Compound, Symmetry, Case, Method, Remark, Calculated VBM–CBM gap [eV]
Zn3Rh2Y, #191, -, HISS, -, 0.00
GaIn2NaBr4, #10, using the NaIn2GaI4 cell parameters, r2SCAN, -, 2.23
Zn2HgCdTe4, #8, -, HSE06, -, 1.24
SrAg4P2, #166, -, HISS, doubtful, 0.21
Mg2Sr3BaAs4, #8, "uniaxial strain ∥ [001]: +1.5%, transverse dimensions constant", HSE06, -, 1.62
SrPdZnGa, R3m, -, HISS, -, 0.00
BiCuSrTe3, #11, using the BaCuBiTe3 cell parameters, HSE06, -, 1.22
Pb4MgS5, #71, -, HSE06, -, 0.93